r²SCAN predicts that a Ta_Ca center (4-fold site) in Ca5Pd2 in #2 (1/20 substitution) has a substitution energy of 2.3 eV.
HSE predicts that Co2Al3 in #166 has a net magnetic moment of 0.6 μB per atom.
r²SCAN predicts that a Nb_Ta center in TaSiC2 in #115 (1/8 substitution) has a substitution energy of 0.2 eV.
GGA-PBEsol gives the (100) surface of Pd5Ni2 in I4/mmm (6.7 Å film) a net magnetic moment of 0.4 μB per atom.
SevenNet-0 (machine-learned potential) gives a (100)-oriented surface of TiIn2 in #65 (8.5 Å thin film) a surface energy of 0.8 J/m².
PET-OMat-S (machine-learned potential) predicts that InGa7 in #139 (remark: doubtful: it relaxed to a cell whose proportions differ from the given one's by over 8%) has a formation energy of 0.0 eV per atom.
HSE predicts that the (110) surface of Ir5CuAl4 in P4/mmm (8.4 Å film) has a density of states within about 0.2 eV of the Fermi level of 0.393 states/eV per atom.
LDA gives a (11-20)-oriented surface of CuInS2 in #160 (7.8 Å thin film) an electron affinity of 4.7 eV. In the lab, CuInS2 (chalcopyrite, I-42d) shows an electron affinity of 4.04 eV.